Simulation summary

With r2SCAN, we obtain for an O atom (bonded to 3 In and 1 Zn; 2.75 Å from the defect) at interstitial H (charge +1; as a hydroxyl; nearest metals Zn at 2.2 Å, Zn at 2.5 Å, In at 2.7 Å, In at 2.8 Å and Zn at 2.8 Å) in amorphous In-Zn oxide (In:Zn = 1:3) (remark: such values missed their lab check; a learned potential made the glass) a quadrupole coupling C_Q of ¹⁷O of 2.11 MHz and a field-gradient asymmetry η of 0.83.
With r2SCAN with HSE06 band edges + a polaron self-interaction correction, we obtain for Ge on Se's site in MgZn7Se8 (F-43m) (an ordered alloy, on the 16e site with 4 Zn neighbours at a mean 2.47 Å, in the growth that favours it most, with chemical potentials relative to the elements of 0 eV for Ge and -1.7 eV for Se) (remark: not checked against measurements) a formation energy with Fermi level at valence band top (charge -1) of 3.62 eV.
With r2SCAN, we obtain for an In atom (with a share of the trapped electrons; neighbours O at 2.18, 2.18, 2.19 and 2.37 Å; nearest metal Ga at 2.68 Å; 1.85 Å from the defect) at an O vacancy holding one H (charge -1; as H on metal; the missing O was bonded to 1 In, 2 Ga and 1 Zn; nearest metals Ga at 1.8 Å, In at 1.9 Å, Ga at 2.3 Å, Zn at 2.3 Å and Ga at 3.5 Å) in a-In–Ga–Zn–O with cation ratio In:Ga:Zn = 3:2:1 (remark: a learned potential made the glass; metals trap two of the electrons, and in HSE06 such forms are almost never as stable as charge +1) a gain of s electrons in the atom's sphere (relative to the same atom without the defect) of 0.13.
Calculations on the reaction SiHCl3* → SiHCl2* + Cl* on Si-terminated CoSi2(111) precovered with 0.7 iPr-dad per nm² (1.49 nm² cell, iPr-dad: 1,4-diisopropyl-1,4-diazabutadiene) with r2SCAN+rVV10//rev-vdW-DF2 (remark: the same calculation in rev-vdW-DF2 missed its lab check on clean surfaces' barriers) yield an activation barrier from the adsorbed reactant of 0.79 eV, a reverse activation barrier from the separately adsorbed products of 1.89 eV and an energy of the transition state relative to the gas-phase reactant of 0.29 eV.
With PBEsol on r2SCAN geometries, we obtain for an extra P atom in amorphous Ta40W35Si25 (relaxed from the largest voids, mean over sites) (remark: the same calculation in r2SCAN missed its lab check; a learned potential made the glass; the glass settled further at some sites; single hops understate the barrier to diffusion) a barrier of the easiest single hop of 1.15 eV and a solution energy at the easiest hop's saddle (against bulk P) of 0.33 eV.
Calculations on Mg on Al's site next to Mg on Al's site in α-Al2O3 (R-3c) (charge +1, spin 3/2, about C1 symmetry) with HSE06 (remark: the ground state is unsure) yield a net spin on all the Al atoms of -0.05 electrons, a net spin on all the Mg atoms of 0.01 electrons and a net spin on all the O atoms of 3.04 electrons.
Calculations on Ga substituting for Pd in amorphous Pd80Si20 (averaged over the different sites) with PBEsol on r2SCAN geometries (remark: not checked against measurements; a learned potential made the glass; only 1 site gave a value; sites were chosen for an easy hop of the host's atom) yield a binding energy to a neighbouring Pd vacancy (positive if they attract) of -0.07 eV.
Calculations on interstitial H near the interface of Al2SiO5 on GaN(0001) (5.0 Å into the amorphous Al2SiO5 from interface 1, the Ga face, (0001), of GaN against Al2SiO5, bonded to 1 O at charge +1, bonded to 1 Si at charge -1) with HISS (remark: one site in one model; shallow levels aren't counted) yield a stable charge with the Fermi level at the VBM of GaN of 1 e and a stable charge with the Fermi level at the CBM of GaN of -1 e.
Calculations on a nearest-neighbor Ca_Ga–P_N pair in α-gallium(III) nitride (lowest-energy structure taken separately for each charge) with HSE06 (remark: the pair may not be bound; not checked against measurements) yield a transition level above valence band (0/-1) of 1.10 eV, a pressure coefficient of the transition level's height above the valence band (0/-1) of 0 meV/GPa and a pressure coefficient of the transition level's depth below the conduction band (0/-1) of 38 meV/GPa.
With RPBE on rescaled r2SCAN geometries, we obtain for an excess oxygen atom in a-TiN (mean over supercells, 50 % occupancy of the lowest-energy site vs. ideal triplet O2 gas) (remark: not checked against measurements; the glass itself settled at a site, which makes this unsure; a most stable site has a host atom moved to another place, and a lower one may have been missed; a learned potential made the glass) a log10 of the gas pressure in bar (25 °C) of -138.6, a log10 of the gas pressure in bar (100 °C) of -108.9 and a log10 of the gas pressure in bar (400 °C) of -56.3.
Calculations on the band of the C-C stretch of CH bonded to two C and Hf (mixed with the bend of CH bonded to two C and Hf; C-C stretch of CH3 bonded to C; the 3rd highest in wavenumber of 3 such; 2 modes per cell) at the reacting site after the step O-H* + Hf(MeCp)2Me(OMe) → O-Hf(MeCp)2Me* + MeOH on α-cristobalite SiO2(101) with a single-silanol density of 4.9 nm⁻² (slab model with a cell area of 1.6 nm²) with r2SCAN+rVV10 (remark: such values missed their lab check in r2SCAN+rVV10; the product may have lower forms) yield a harmonic wavenumber (intensity-weighted mean) of 1270 cm-1 and a harmonic wavenumber with D in place of H of 1222 cm-1.
With r2SCAN+rVV10 on r2SCAN geometries, we obtain for the recoil ejection of TiCl4 from the surface of TiN(100) with 3 Cl substituted for each N at 2.8 per nm², from the bare surface (kick along the outward normal to the entire TiCl4 group with the ligands it shares with neighbours, 1 Ti–N and 4 Cl–Ti surface bonds, Ti 0.48 Å beneath the top atom, cell area 0.71 nm², 0 K) (remark: not checked against measurements) a frozen-atom removal energy (to take neutral TiCl4 far away with every atom frozen) of 8.18 eV.
With r2SCAN on r2SCAN+rVV10 geometries, we obtain for reacted HCOOH (split into CHO2 (on Sn) and H (on O)) on clean (110) face of SnO2 in the rutile structure (surface coverage 0.78 nm⁻²) (remark: other products may be lower) a shift of the vacuum level by the adsorbate (relative to the adsorbate-free surface) of -0.70 eV.
With HSE06, we obtain for N_O with added F near the a-HfO2/a-In2O3 interface (0.6 Å into the a-In2O3 from interface 1) (remark: one site in one model; includes a wider rearrangement of the stack; the defect moves or rebonds away from this site; an unsure charge correction; its depth differs with its charge; not checked against measurements) a binding energy (positive if bound) relative to a free F atom (charge +4 before and after) of 4.56 eV and a binding energy (positive if bound) relative to a free F atom (charge +3 before and after) of 4.44 eV.
With r2SCAN+rVV10 on rev-vdW-DF2 geometries, we obtain for an ordered monolayer of the amine C18H39N (R-NH2 → RNH2*, R = octadecyl) on clean Ag(111) single-crystal surface (Γ = 3.97 molecules nm⁻², 2/cell) (remark: not checked against measurements; not every molecule is bonded to the surface) a reaction energy per molecule (from the uncoated surface and the gas, negative if favourable) of -2.05 eV.
With r2SCAN-D4/SMD//B3LYP-D4, we obtain for H2SO4-mediated Hf–O bond scission in the HfO2 model cluster Hf(OH)3-OHf(OH)3 in water (reactants plus 3 explicit H2O, preformed etchant complex conc. 1 M, incoming group attaches to the metal first) (remark: this method missed its lab check; includes the metal's uptake of water; the metal may hold too few waters; forms with a further bridge, which can be much lower, were left out) a Gibbs energy of the first transition state relative to the separated reactants (Hf-O forms, 25 °C) of -121.3 kJ/mol.